Calculated properties

According to r²SCAN, an O vacancy in amorphous In-Nb oxide (In:Nb = 5:1) (remark: a learned potential made the glass; probably too shallow; leaves out levels buried in the valence band; some of its traps are shallow in r2SCAN, and may ionise in a larger cell) has a std. dev. over sites of the occupied defect KS level, charge 0 of 0.29 eV.
According to HSE, O-vacancy defect in an a-In-Si-O film composition of In:Si = 14:1 (atomic) (remark: a learned potential made the glass; probably too shallow; leaves out levels buried in the valence band; some of its traps are shallow in r2SCAN, and may ionise in a larger cell) has a std. dev. over sites of the occupied defect KS level, charge 0 of 0.45 eV.